Simulation summary

[ωB97X-D3(BJ)] product complex of the gas-phase oxygen transfer Ir(MeCp) + N2O → IrO(MeCp) + N2, triplet: net spin population on the first reactant fragment = 1.01
[r²SCAN] amorphous Ga-Zn oxide (Ga:Zn = 1:5), O atom (bonded to 4 Zn; 3.33 Å from the defect) at interstitial H (charge -1; as H on metal; nearest metals Zn at 1.7 Å, Zn at 1.8 Å, Zn at 2.6 Å, Zn at 3.3 Å and Zn at 3.3 Å) (remark: not checked against measurements; a learned potential made the glass; usually not the lowest form at this charge; without the cell's charged background, about 0.2 eV higher per unit of positive charge; with the core hole its sign may differ): initial-state contribution to the O 1s binding energy shift from the average over O atoms in the defect-free film = 0.43 eV, initial-state contribution to the O 1s binding energy shift, referenced to the same atom with no defect present = 0.02 eV
[CCSD(T)//ωB97X-D3(BJ)] I atom elimination from WOI2 upon gas-phase electron capture to leave the WOI⁻ anion (remark: not checked against measurements; some of this molecule's thresholds have a large triples correction; a ground state's spin is unsure): thermochemical threshold at 0 K = 1.35 eV
[LAK on r2SCAN geometries] amorphous InGaZnO4 quenched at 270 K/ps, O atom (bonded to 1 In, 1 Ga and 1 Zn; 3.43 Å from the defect) at an O vacancy holding one H (charge -1; as H on metal; the missing O was bonded to 1 In, 1 Ga and 2 Zn; nearest metals Ga at 1.9 Å, Zn at 2.1 Å, In at 2.3 Å, Ga at 2.4 Å and Zn at 2.5 Å) (remark: such values missed their lab check; a learned potential made the glass; metals trap two of the electrons, and in HSE06 such forms are almost never as stable as charge +1): ¹⁷O quadrupole coupling constant (C_Q) = 4.87 MHz
[r2SCAN + T-matrix and Boltzmann transport] zinc-blende InP (space group F-43m), Sn on In's site, charge +1, no free-carrier scattering, 1e20 defects/cm³ (remark: this method missed its lab check on dopants that give free carriers): average phonon-defect relaxation rate 1/τ at 0.5 THz, mass mismatch only = 6.1e-05 ns⁻¹, average phonon-defect relaxation rate 1/τ at 1 THz, mass mismatch only = 0.0014 ns⁻¹, average phonon-defect relaxation rate 1/τ at 1.5 THz, mass mismatch only = 0.018 ns⁻¹, average phonon-defect relaxation rate 1/τ at 2 THz, mass mismatch only = 0.14 ns⁻¹, average phonon-defect relaxation rate 1/τ at 3 THz, mass mismatch only = 0.14 ns⁻¹
[r2SCAN with semicore states] amorphous In-Ga-Zn-O (In:Ga:Zn = 1:2:1), Ga atom (bonded to 4 O at 1.82 to 1.91 Å) (the lower in coupling of 2 such), defect-free, quenched sample 1 (remark: such values missed their lab check; a learned potential made the glass): ⁷¹Ga quadrupole coupling C_Q (eQV_zz/h) = 23.6 MHz
[scalar-relativistic ωB97M-V] neutral Li atom interacting with a neutral Zr atom in vacuum, lowest electronic state found, relative to the separate atoms (remark: not checked against measurements): two-body interaction energy at 0.1 Å separation = 8293.5 eV, two-body interaction energy at 0.125 Å separation = 5736.6 eV, two-body interaction energy at 0.15 Å separation = 4150.4 eV, two-body interaction energy at 0.2 Å separation = 2406.9 eV, two-body interaction energy at 0.25 Å separation = 1554.4 eV, two-body interaction energy at 0.3 Å separation = 1076.8 eV
[r²SCAN] Zn/Si co-substituted wurtzite GaN with cation-site fractions of 16.7% Zn and 16.7% Si, (0001) film at +2% biaxial strain, one quasi-random Ga32Zn8Si8N48 cell (remark: not checked against measurements): a = 3.218 Å, lattice parameter c = 5.086 Å
[r²SCAN] Si (space group Fd-3m), ordered alloy with Ga on 1 of 16 Si sites, neutral Si15Ga cell of symmetry F-43m, in shear on (111) along [11-2], other stresses relaxed: relative volume change at 42% shear strain = -6.4 %, relative volume change at 45.5% shear strain = -7.5 %
[ωB97X-D3(BJ)] gaseous TiH, name: titanium monohydride: internuclear separation R(Ti–H) = 1.775 Å
[ωB97M-V//ωB97X-D3(BJ)] gaseous SiF2(OtBu), name: (tert-butoxo)difluorosilicon: E(cation//cation) − E(cation//neutral) = -1.54 eV, E(anion//anion) − E(anion//neutral) = -0.93 eV
[r²SCAN] indium gallium oxide (amorphous, 3 In per 1 Ga), O atom (bonded to 4 In; 3.26 Å from the defect) (the higher in coupling of 2 such) at interstitial H (charge -1; as H on metal; nearest metals In at 1.8 Å, In at 1.9 Å, Ga at 2.8 Å, Ga at 3.0 Å and Ga at 3.7 Å) (remark: such values missed their lab check; a learned potential made the glass; usually not the lowest form at this charge): ¹⁷O quadrupole coupling constant (C_Q) = 2.27 MHz, η (EFG) = 0.55
[ωB97M-V//ωB97X-D3(BJ)] gas-phase DEA channel MoO2(OH)2 + e⁻ → MoO2(OH) + OH⁻ (remark: not checked against measurements): thermochemical threshold at 0 K = 2.82 eV
[ωB97M-V//r2SCAN+rVV10] amorphous SiO2 with 4.1×10¹⁴ OH/cm², full inhibitor layer of HCOOH (bound by HCOOH + OH* → CHO2* + H2O), 1.45 nm² cell, 4.1 molecules per nm² (remark: r2SCAN+rVV10 missed its lab check on layers' densities and losses; one patch of a glass that a learned potential made; the full layer is unfavourable at 200 °C and 100 Pa; the slab has a lower form): average reaction energy per molecule = 0.22 eV, reaction energy for re-adsorption of the most weakly bound molecule = 0.31 eV
[ωB97M-V//ωB97X-D3(BJ)] gas-phase dissociative electron attachment e⁻ + PGMEA → CH3OCH2CH(CH3)OCO + CH3⁻, parent molecule: 1-methoxy-2-propyl acetate (remark: not checked against measurements): thermochemical threshold at 0 K = 3.99 eV
[r2SCAN+rVV10] free-standing (001) slab of monoclinic (P21/c) Hf0.5Zr0.5O2 with 4 cation layers, Hf and Zr in alternate planes, with 2 × (O replaced by 2 F) on each face per 27 Å² cell (remark: not checked against measurements): mean bond length of F bound to 1 cation (at the face with the higher vacuum level) = 1.89 Å, mean Bader charge of F bound to 1 cation (at the face with the higher vacuum level) = -0.66 e, average M–F_2c bond length at the higher-vacuum-level surface = 2.08 Å, average net Bader charge of F with 2 cation neighbors at the face with the higher E_vac = -0.74 e, average M–O_3c bond length at the higher-vacuum-level surface = 2.09 Å, average net Bader charge of O with 3 cation neighbors at the face with the higher E_vac = -1.30 e
[PBEsol on r2SCAN+rVV10 geometries] perovskite SrHfO3 with 6 Ba for Sr in 8 formula units, one quasi-random cell, stress-free, space group P2/m, pseudocubic axes a ≤ b ≤ c (remark: not checked against measurements; its symmetry isn't settled): site-averaged aa component of the Hf Born effective charge tensor = 5.83 e, average Hf Born charge Z* parallel to b = 5.83 e, mean Hf Born charge Z* parallel to the c axis = 5.85 e, site-averaged aa component of the O Born effective charge tensor = -2.84 e, average O Born charge Z* parallel to b = -2.84 e, mean O Born charge Z* parallel to the c axis = -2.87 e
[scalar-relativistic ωB97M-V] neutral Sr atom interacting with a neutral In atom in vacuum, lowest electronic state found, relative to the separate atoms (remark: not checked against measurements): two-body interaction energy at 0.7 Å separation = 942.4 eV, two-body interaction energy at 0.8 Å separation = 569.9 eV, two-body interaction energy at 0.9 Å separation = 350.2 eV, two-body interaction energy at 1 Å separation = 223.2 eV, two-body interaction energy at 1.1 Å separation = 147.5 eV, two-body interaction energy at 1.2 Å separation = 100.2 eV
[r2SCAN+rVV10//rev-vdW-DF2] RuH(PF3)3 adsorbed on Al-terminated RuAl(100) (remark: the same calculation in rev-vdW-DF2 missed its lab check): energy of formation from Ru(s), HF(g), PH3(g) and H2(g) = -9.07 eV
[G0W0@r2SCAN + r2SCAN relaxation energies] cubic BAs, N_i (remark: a lower state may be missing; not converged with the cell's size; not checked against measurements): charge-state transition level (0/+) referenced to the VBM = 0.81 eV, acceptor ionization energy (−/0) = 1.13 eV
[PBEsol ΔSCF on r2SCAN+rVV10 geometries] hydroxylated (111)-oriented slab of bixbyite In2O3 with 3.4 bridged OH groups per nm², N atom (in C9H24HfN3; bonded to 2 C and Hf; accepting an H bond from O) of the adsorbed product of the step O-H* + Hf(NEtMe)4 → O-Hf(NEtMe)3* + HNEtMe, coverage 0.56 per nm² (remark: its lab check passed, but had no case like this; the product may have lower forms; less sure, as electrons probably drifted into a level that the hole pulls down): N 1s binding energy (referenced to the vacuum level of the adsorbate-free surface, calibrated to one measured line) = 402.16 eV
[rev-vdW-DF2] dissociation of adsorbed CH3C(C)C(C)CH3 into adsorbed CH3C(C)C(C)CH2 and H on Ru(0001): C–H distance in the transition state, breaking bond = 1.47 Å, imaginary frequency of the transition state (magnitude, rigid slab) = 703 cm⁻¹, net Bader charge of the adsorbate at the transition state = -1.00 e, ZPE(TS) − ZPE(reactant state) = -0.17 eV
[r2SCAN+rVV10] amorphous Si2N2O, one H2O molecule, at one cell's bottleneck, in a ring of 7 Si, 5 N and 2 O atoms, centred 1.79 Å from the nearest atom of the undisturbed glass, closest contact H to O 1.42 Å, at the transition state (remark: a learned potential made the glass; for the intact gas, which may also react with the glass): 7th highest harmonic frequency of the guest (host atoms fixed) = 510 cm⁻¹, 8th highest harmonic frequency of the guest (host atoms fixed) = 440 cm⁻¹
[r²SCAN] Sigma 3 (110)/(114)[1-10] asymmetrical tilt GB in TiC with the NaCl structure (remark: not checked against measurements; may depend on the cell's size): work of separation relative to the crystal's relaxed free surfaces = 5.37 J m⁻²